DFT results

r2SCAN+rVV10 with HSE06 band edges predicts that P21/c Ca3WO6(001) on Pnma CaZrO3(010) has a ΔEv (Ca₃WO₆ relative to CaZrO₃) of -0.128 eV and a ΔEc (Ca₃WO₆ relative to CaZrO₃) of -1.14 eV.